Formula  Space group  Functional  E_f [eV per atom]
antiperovskite Ca₃NSb  -  PBE  -1.08
ZrNbMoC₂  No. 160  PET-OMat-S (machine-learned potential)  -0.51